Computed values

Q: What does PBEsol on HSE06 bands with spin–orbit coupling give for GeSiC2 (space group No. 115) ((001) plane strained biaxially by +1%)?
A: The cross-plane electron mobility (normal to the strained plane, 300 K) is 1993 cm² V⁻¹ s⁻¹.

Task: estimate the PBEsol on HSE06 bands with spin–orbit coupling result for Ge2Si (space group P-3m1) (+0.75% biaxial strain in the (0001) plane).
Answer: cross-plane electron mobility (normal to the strained plane, 300 K) 575.3 cm² V⁻¹ s⁻¹